First-principles data

r²SCAN+rVV10 run on bare Co(0001), reaction WF4* → WF3* + F* (further dissociation; following WF6 → WF5* + F* and then WF5* → WF4* + F*; the grafted W is bonded to five Co of the surface), 0.84 nm² cell (remark: not checked against measurements) finished: energy of reaction = 1.33 eV, reaction energy to the product at the most stable site found = 0.85 eV
GGA-PBEsol run on single Ni adatom on Ir(111) with both in-plane lattice constants reduced by 1.5% (remark: not checked against measurements) finished: hopping diffusion barrier E_hop along the lowest-barrier direction = 0.212 eV
transition-state theory on r²SCAN+rVV10 run on borophosphosilicate glass with three B and two P to 14 Si (modelled as Si28B6P4O75), reaction B-O + CH3OH → B-OCH3 + H-O of one molecule with one B-O bond, at one 1.38 Å bond picked for a low transition state, with the attacked B bonded to 3 O, and the leaving O to 1 B and 1 Si at an angle of 127° to the bond (remark: not checked against measurements; the glass is a bond-switching model; may be several orders of magnitude too high; no tunnelling or back reaction) finished: decadic logarithm of the rate coefficient in s⁻¹ for a molecule in the site neighbouring the bond at 25 °C = -2.1, log10 per-bond rate (s⁻¹, equilibrated with 1 bar of gas, 25 °C) = -2.2
r²SCAN run on NbAl3 (niobium trialuminide) (I4/mmm, No. 139), Ti diffusion via vacancies, at an Al lattice site with a paired Al vacancy, rich limits bounded by the pure elements or by spontaneously forming vacancies, no competing compounds included (remark: this method missed its lab check; an upper bound; diffusion in real samples may be far faster) finished: diffusion activation energy at the equilibrium vacancy concentration under Nb-rich conditions = 2.99 eV, diffusion activation energy at the equilibrium vacancy concentration under Al-rich conditions = 3.63 eV
HSE06 on r²SCAN geometries run on amorphous In-Ga-Zn oxide (In:Ga:Zn = 2:3:1), O atom (bonded to 2 In and 2 Ga; to 1 In and 2 Ga without the defect; 2.42 Å from the defect) at an O vacancy with one H 5.5 Å away (charge +1; as H on metal; the missing O was bonded to 1 In and 2 Ga; the metals nearest to the vacant site are Ga at 1.8 Å, Ga at 2.1 Å, In at 2.3 Å, Ga at 2.8 Å and Ga at 3.3 Å) (remark: such values missed their lab check; a learned potential made the glass) finished: electric quadrupole coupling constant C_Q of the O-17 nucleus = 4.12 MHz
r²SCAN run on amorphous In-Zn oxide (In:Zn = 1:2), In atom (bonded to 5 O; 3.28 Å from the defect) at an O vacancy (charge +2; the missing O was bonded to 5 Zn; nearest metals Zn at 2.0 Å, Zn at 2.1 Å, Zn at 2.1 Å, Zn at 2.5 Å and Zn at 2.5 Å) (remark: such values missed their lab check, which had only other elements; a learned potential made the glass; includes a lasting rearrangement of the glass) finished: ¹¹⁵In quadrupolar coupling constant C_Q = -175 MHz, EFG asymmetry parameter η = 0.28
PBEsol on HSE06 geometries run on sinoite (disilicon dinitride oxide), C_N–C_N complex, charge -1, spin 1/2, about C1 symmetry, nucleus: N with 3 Si at 1.71 to 1.75 Å, 5.53 Å from the atom with the most spin finished: isotropic part of the nitrogen-14 hyperfine tensor = 6.12 MHz, dipolar hyperfine coupling T of ¹⁴N (A∥ = A_iso + 2T) = 0.90 MHz, e²Qq/h (¹⁴N) = -2.09 MHz, Voronoi spin population of the atom = 0.018 electrons
PBEsol at r²SCAN's lattice run on bixbyite yttria, Si_Y–Ge_Y complex, q = +2, point group C1 finished: ⟨d(Si–O)⟩ over 4 O neighbors of the defect Si = 1.697 Å